Calculated properties

| Compound | Space group | System | Theory | Largest lasting moment of a d shell in the paramagnet [μB] | Largest instantaneous moment of a d shell [μB] |
|---|---|---|---|---|---|
| Pt₃NiS₈ | R3̄m | +2.4% (101̄0) biaxial strain | PBEsol+DMFT | 0.027 | 1.109 |